## corundum-type V2O3 (space group R-3c), Hf substituting for vanadium (Hf_{V}), 1 in every 16 substituted
DFT-HSE06 results
remark: doubtful: the cell isn't fully relaxed
density of states within about 0.4 eV of the Fermi level: 0.077 states/eV per atom
spin polarisation near the Fermi level: 99.75 %
net spin moment of the cell: 31 μB
largest spin moment on one atom: 1.776 μB

## TlPdF3 (thallium palladium fluoride) (space group Pm-3m)
OFR2 results
density of states within about 0.4 eV of the Fermi level: 0.275 states/eV per atom

## intermetallic TiAuIn2 (space group P4/mmm), Cd substituting for In (CdIn), 1 in every 16 substituted
DFT-PBEsol results
density of states within about 0.4 eV of the Fermi level: 0.563 states/eV per atom

## intermetallic Sc5Al3 (space group P4/mmm)
r2SCAN+rVV10 results
density of states within about 0.4 eV of the Fermi level: 0.832 states/eV per atom

## Ca3MgN (space group Pm-3m), P substituting for N, 1 in 7
SOGGA results
density of states within about 0.4 eV of the Fermi level: 0.691 states/eV per atom

## Ge6Si5C3 (space group Cm), neutral Ge monovacancy (VGe) (site 6 of 6), 28-atom host supercell
DFT (LDA) results
density of states within about 0.4 eV of the Fermi level: 0.113 states/eV per atom

## Ba2VS4 (barium vanadium sulfide) (space group P2_1/m), Cr substituting for vanadium (Cr_{V}), 1 in every 4 substituted
HSE12 results
density of states within about 0.4 eV of the Fermi level: 0.000 states/eV per atom
net spin moment of the cell: 5 μB
largest spin moment on one atom: 2.072 μB

## RuRhTe4 (ruthenium rhodium telluride) (space group P2_1/c)
r2SCAN+SOC results
density of states within about 0.4 eV of the Fermi level: 0.523 states/eV per atom

## intermetallic Ir3Pt (space group I4/mmm), neutral C at an interstitial site (C_{i}), 32-atom host supercell
rev-vdW-DF2 results
density of states within about 0.4 eV of the Fermi level: 1.078 states/eV per atom

## Ca2CuO3 (calcium copper oxide) (space group Immm)
DFT-r2SCAN results
density of states within about 0.4 eV of the Fermi level: 0.127 states/eV per atom

## Zr3O (zirconium oxide) (space group R-3c), Cl substituting for O (ClO), 1 in every 8 substituted
DFT-PBEsol results
density of states within about 0.4 eV of the Fermi level: 0.651 states/eV per atom

## intermetallic PdNiAu2Sn4 (space group P2/m)
DFT-PBEsol results
density of states within about 0.4 eV of the Fermi level: 0.413 states/eV per atom

## Sc3InO2 (scandium indium oxide) (space group Pmmn)
optB86b-vdW results
density of states within about 0.4 eV of the Fermi level: 0.386 states/eV per atom

## Sc3ZrO (scandium zirconium oxide) (space group Pm-3m)
r2SCAN+SOC results
density of states within about 0.4 eV of the Fermi level: 1.263 states/eV per atom

## Ge6C (space group R3m), neutral Ge vacancy (site 2 of 12), 42-atom cell
HSE12s results
density of states within about 0.4 eV of the Fermi level: 0.156 states/eV per atom

## Sr2Ir2CuSi3 (strontium iridium copper silicide) (space group Amm2), neutral O at an interstitial site (O_{i}), 32-atom host supercell
rMS-RPBEl results
density of states within about 0.4 eV of the Fermi level: 0.373 states/eV per atom

## W2B (space group I4/mcm), As substituting for W, 1 in 16
DFT-HSE06 results
density of states within about 0.4 eV of the Fermi level: 0.390 states/eV per atom

## Ca4YSe5 (calcium yttrium selenide) (space group I4/m)
TM results
density of states within about 0.4 eV of the Fermi level: 0.247 states/eV per atom

## intermetallic Zr6PdSn2 (space group P31m), neutral Sn monovacancy (VSn), 27-atom host supercell
DFT-r2SCAN results
density of states within about 0.4 eV of the Fermi level: 0.977 states/eV per atom

## MoP2 (space group Cmc21), Ag substituting for Mo, 8.33% Ag
DFT-HSE06 results
density of states within about 0.4 eV of the Fermi level: 0.119 states/eV per atom

## intermetallic Ti5TaAl6 (space group Cmmm)
DFT-PBEsol results
density of states within about 0.4 eV of the Fermi level: 0.791 states/eV per atom

## LaAu2Ge2 (lanthanum gold germanide) (space group P4/nmm), neutral O at an interstitial site (O_{i}), 40-atom host supercell
DFT-HSE06 results
density of states within about 0.4 eV of the Fermi level: 0.277 states/eV per atom

## TaNbSi3C5 (space group P3m1), neutral Li at an interstitial site (Li_{i}), 40-atom host supercell
vdW-DF2 results
density of states within about 0.4 eV of the Fermi level: 0.320 states/eV per atom

## MgCr5S8 (space group I-4m2)
DFT (LDA) results
density of states within about 0.4 eV of the Fermi level: 0.326 states/eV per atom
spin polarisation near the Fermi level: 93.23 %
largest spin moment on one atom: 3.821 μB